Calculated properties

| Crystal | Symmetry | Theory | Remark | E$_{form}$ [eV atom⁻¹] |
|---|---|---|---|---|
| ordered LaGa$_{0.8}$Al$_{0.2}$ | P4/mmm | optB88-vdW | doubtful: it includes the strain energy of another functional's geometry | -0.54 |